First-principles data

According to r²SCAN+rVV10, SiP4Se2 in P-1 has a volume per atom of 24.6 A^3/atom.
According to DFT-r2SCAN, CrTaO4 in P2/c has a volume per atom of 10.7 A^3/atom.